DFT results

- L21 Co<sub>2</sub>MnGa, ruthenium incorporated on the cobalt sublattice (Ru<sub>Co</sub>), substitution level 1/16: DFT (PBEsol) DOS within ~0.4 eV of E<sub>F</sub> 0.702 states/eV per atom, spin polarization around the Fermi energy 58.86 %, net spin magnetic moment per cell 31.63 μ_B, largest atomic spin magnetic moment 2.667 μ_B
- ScHfPt4In2 [P-6m2], neutral Hf vacancy, 32-atom cell: DFT (PBEsol) DOS within ~0.4 eV of E<sub>F</sub> 0.514 states/eV per atom
- monoclinic Ta<sub>2</sub>W<sub>3</sub>Mo<sub>2</sub> [C2/m, monoclinic], neutral nitrogen at an interstitial site (N<sub>i</sub>), supercell of 28 atoms: HISS DOS within ~0.4 eV of E<sub>F</sub> 0.364 states/eV per atom
- tetragonal IrRhCoAl<sub>3</sub> [P4mm, tetragonal], silver incorporated on the iridium sublattice (Ag<sub>Ir</sub>), substitution level 1/4: DFT (PBEsol) DOS within ~0.4 eV of E<sub>F</sub> 0.366 states/eV per atom, spin polarization around the Fermi energy 10.22 %, net spin magnetic moment per cell 1.996 μ_B, largest atomic spin magnetic moment 0.544 μ_B